- ZrTi2Ta in P4/mmm: DFT (r2SCAN) imaginary dielectric function ε<sub>2</sub> (interband only) at 0.5 eV 72, imaginary dielectric function ε<sub>2</sub> (interband only) at 0.75 eV 49, imaginary dielectric function ε<sub>2</sub> (interband only) at 1 eV 57, imaginary dielectric function ε<sub>2</sub> (interband only) at 1.25 eV 36, imaginary dielectric function ε<sub>2</sub> (interband only) at 1.5 eV 26, imaginary dielectric function ε<sub>2</sub> (interband only) at 2 eV 13
- tetragonal Ir<sub>2</sub>NbMg in I4/mmm: DFT (r2SCAN) imaginary dielectric function ε<sub>2</sub> (interband only) at 3 eV 26, imaginary dielectric function ε<sub>2</sub> (interband only) at 5 eV 12
- orthorhombic In<sub>2</sub>Mg<sub>2</sub>Ca<sub>3</sub> in Immm: DFT (r2SCAN) imaginary dielectric function ε<sub>2</sub> (interband only) at 0.5 eV 32, imaginary dielectric function ε<sub>2</sub> (interband only) at 0.75 eV 26, imaginary dielectric function ε<sub>2</sub> (interband only) at 1 eV 42, imaginary dielectric function ε<sub>2</sub> (interband only) at 1.25 eV 32, imaginary dielectric function ε<sub>2</sub> (interband only) at 1.5 eV 27, imaginary dielectric function ε<sub>2</sub> (interband only) at 2 eV 15
- orthorhombic InPd<sub>3</sub>Ba<sub>3</sub> in Cmcm: DFT (r2SCAN) imaginary dielectric function ε<sub>2</sub> (interband only) at 0.5 eV 73, imaginary dielectric function ε<sub>2</sub> (interband only) at 0.75 eV 39, imaginary dielectric function ε<sub>2</sub> (interband only) at 1 eV 27, imaginary dielectric function ε<sub>2</sub> (interband only) at 1.25 eV 20, imaginary dielectric function ε<sub>2</sub> (interband only) at 1.5 eV 15, imaginary dielectric function ε<sub>2</sub> (interband only) at 2 eV 11